fluorinated ($\bar{1}$11) surface of monoclinic HfO$_{2}$ with 18.3 F atoms per nm², surface Hf atom (bonded to 3 O and 4 F, and to O of the adsorbate; 2.1 Å below the adsorbate-free surface's top heavy atom) beside intact adsorbed H2O2, surface concentration Γ = 0.76 nm⁻² by r2SCAN ΔSCF on r2SCAN+rVV10 geometries (remark: its lab check passed, but had no case like this; the surface is metastable, as it has a lower form; its calibration, in a metal, may not carry over; a bond of the surface opens; less sure for a transition metal in a compound) -> Hf 4f7/2 binding energy (referenced to the vacuum level of the adsorbate-free surface, calibrated to one measured line) 24.78 eV